{"compound": "CuCl(110) slab", "system": "top Cu atom (originally bonded to 3 Cl) carrying 1 NH3, 1.60 nm² surface cell", "method": "r2SCAN+rVV10", "remark": "the whole slab distorted, so it may not be the real surface", "Cu Bader charge [e]": 0.64, "total Bader charge of the ligands [e]": 0.13, "outward shift of the Cu atom [angstrom]": 0.46, "shortest Cu–surface bond length [angstrom]": 2.23, "number of bonds anchoring the copper atom to the surface that remain": 3}
{"compound": "ordered In0.5Al0.5P", "space_group": "P-4m2, tetragonal", "system": "Cu_In", "method": "r2SCAN meta-GGA", "net atomic charge of Cu from Bader analysis, defect charge state 0 [e]": 0.40, "net atomic charge of Cu from Bader analysis, defect charge state -2 [e]": 0.29}